Calculated properties

wolfram in Im-3m, unsupported 1.12-nm-thick nanosheet with (110) faces, made, slab of 5 atomic layers, ordered H adlayer (7 atoms/nm²) on the top surface, 300 K, transport along [1-1-1] by PBEsol + non-self-consistent spin-orbit coupling on rescaled r²SCAN geometries (remark: not checked against measurements) → ballistic electrical conductance per unit width with a rigid -0.2 eV shift of the Fermi level 12.6 G₀/nm, ballistic electrical conductance per unit width with a rigid -0.1 eV shift of the Fermi level 13.0 G₀/nm, ballistic electrical conductance per unit width with a rigid +0.1 eV shift of the Fermi level 14.9 G₀/nm, ballistic electrical conductance per unit width with a rigid +0.2 eV shift of the Fermi level 15.3 G₀/nm
molybdenum monophosphide in P-6m2, unsupported 1.13-nm-thick nanosheet with (11-20) faces, made, slab of 7 atomic layers, ordered H adlayer (5.6 atoms/nm²) on the top surface, 300 K, transport along [1-100] by r²SCAN (remark: not checked against measurements; magnetic here, unlike the bulk, perhaps spuriously; functionals differ widely on its moments) → ballistic electrical conductance per unit width with a rigid -0.2 eV shift of the Fermi level 4.59 G₀/nm, ballistic electrical conductance per unit width with a rigid -0.1 eV shift of the Fermi level 4.24 G₀/nm, ballistic electrical conductance per unit width with a rigid +0.1 eV shift of the Fermi level 3.59 G₀/nm, ballistic electrical conductance per unit width with a rigid +0.2 eV shift of the Fermi level 3.41 G₀/nm
zirconium disilicide in Cmcm, unsupported 0.73-nm-thick nanosheet with (001) faces, made, number of atomic layers: 4, T: 300 K, transport axis: [1-10] by PBEsol on rescaled r²SCAN geometries (remark: not checked against measurements) → ballistic electrical conductance per unit width with a rigid -0.2 eV shift of the Fermi level 4.43 G₀/nm, ballistic electrical conductance per unit width with a rigid -0.1 eV shift of the Fermi level 4.91 G₀/nm, ballistic electrical conductance per unit width with a rigid +0.1 eV shift of the Fermi level 4.43 G₀/nm, ballistic electrical conductance per unit width with a rigid +0.2 eV shift of the Fermi level 3.97 G₀/nm
Al3Hf in I4/mmm, unsupported 1.16-nm-thick nanosheet with (101) faces, made, D0₂₂ phase, N = 13 layers, Al-terminated both sides, cut at 0.90 Å above the next Al layer, 300 K, j ∥ [1-1-1] by PBEsol + non-self-consistent spin-orbit coupling on rescaled r²SCAN geometries (remark: not checked against measurements; partly reconstructed from the ideal cut) → Sharvin conductance per unit width 5.10 G₀/nm, conductance per unit cross-section in the ballistic limit 0.340 ×10¹⁵ S/m², ratio of ballistic conductance per cross-sectional area to that of the bulk 0.708, conductivity relative to bulk at the same constant relaxation time 0.558
Pt2Al3 in P-3m1, free-standing 0.85 nm thick (01-12) film, 12 atomic layers, 300 K, current along [01-1-1] by PBEsol + non-self-consistent spin-orbit coupling on rescaled r²SCAN geometries (remark: not checked against measurements) → Sharvin conductance per unit width 3.03 G₀/nm, conductance per unit cross-section in the ballistic limit 0.278 ×10¹⁵ S/m², ratio of ballistic conductance per cross-sectional area to that of the bulk 0.652, conductivity relative to bulk at the same constant relaxation time 0.305
gold dialuminide in Fm-3m, unsupported 3.12-nm-thick nanosheet with (111) faces, made, 27-atomic-layer slab, both surfaces Al-terminated, unrelaxed spacing of 0.87 Å to the subsurface Au layer, T = 300 K, transport along [1-21] by PBEsol on rescaled r²SCAN geometries (remark: not checked against measurements) → Sharvin conductance per unit width 25.3 G₀/nm, conductance per unit cross-section in the ballistic limit 0.629 ×10¹⁵ S/m², ratio of ballistic conductance per cross-sectional area to that of the bulk 0.843, conductivity relative to bulk at the same constant relaxation time 0.637
tantalum heminitride in P-3m1, unsupported 2.45-nm-thick nanosheet with (0001) faces, made, 15-atomic-layer slab, both surfaces Ta-terminated, unrelaxed spacing of 1.26 Å to the subsurface N layer, T = 300 K, transport along [11-20] by PBEsol + non-self-consistent spin-orbit coupling on rescaled r²SCAN geometries (remark: not checked against measurements) → Sharvin conductance per unit width 16.6 G₀/nm, conductance per unit cross-section in the ballistic limit 0.526 ×10¹⁵ S/m², ratio of ballistic conductance per cross-sectional area to that of the bulk 0.803, conductivity relative to bulk at the same constant relaxation time 0.638
NiSi in Pnma, free-standing 3 nm thick (010) film, 18 atomic layers, with 3.5 H atoms/nm² adsorbed in an ordered layer on the top face, 300 K, current along [001] by RPBE on rescaled r²SCAN geometries (remark: not checked against measurements) → Sharvin conductance per unit width 13.9 G₀/nm, conductance per unit cross-section in the ballistic limit 0.353 ×10¹⁵ S/m², ratio of ballistic conductance per cross-sectional area to that of the bulk 0.720, conductivity relative to bulk at the same constant relaxation time 0.468, fraction of the adsorbate-free film's ballistic conductance along the same lattice direction 0.896
titanium disilicide in Fddd, unsupported 1.24-nm-thick nanosheet with (111) faces, made, a the shortest and c the longest lattice parameter, 20-atomic-layer film, Si-terminated top and bottom by a cut 0.28 Å above the next Si layer, F coverage of 4.4 atoms/nm² as an ordered layer on the top face, temperature 300 K, transport direction [10-1] by PBEsol on rescaled r²SCAN geometries (remark: not checked against measurements) → ballistic electrical conductance per unit width with a rigid -0.2 eV shift of the Fermi level 6.03 G₀/nm, ballistic electrical conductance per unit width with a rigid -0.1 eV shift of the Fermi level 5.84 G₀/nm, ballistic electrical conductance per unit width with a rigid +0.1 eV shift of the Fermi level 5.80 G₀/nm, ballistic electrical conductance per unit width with a rigid +0.2 eV shift of the Fermi level 5.71 G₀/nm